compound; system; method; remark; binding energy (positive if bound) relative to 2 separate atoms of interstitial H 1.2 Å into the amorphous SiO2 (Fermi level at the VBM of Si0.75Ge0.25) [eV]; binding energy (positive if bound) relative to 2 separate atoms of interstitial H 1.2 Å into the amorphous SiO2 (Fermi level at mid-gap of Si0.75Ge0.25) [eV]; binding energy (positive if bound) relative to 2 separate atoms of interstitial H 1.2 Å into the amorphous SiO2 (Fermi level at the CBM of Si0.75Ge0.25) [eV]
an O vacancy with added 2 H near the interface of HfO2/SiO2 on Si0.75Ge0.25(001) strained to Si; 1.3 Å into the amorphous SiO2 from interface 1, the upper (001) face of Si0.75Ge0.25 against SiO2; hybrid DFT (HSE06); "one site in one model; not checked against measurements"; 2.21; 1.30; 0.38